We ran mBEEF on rhombohedral AlB₂GaN₄ (R3m, #160) ((0001) plane strained biaxially by +1%) and found that its E(ε) − E(0) is 2.491 meV atom⁻¹ and its average in-plane stress (σxx + σyy)/2 (tensile > 0) is 5.957 GPa.